Computed values

compound  symmetry  theory  total magnetic moment per atom [μ_B/atom]
monoclinic bismuth sulfide BiS2  C2/m  r²SCAN+rVV10  0.0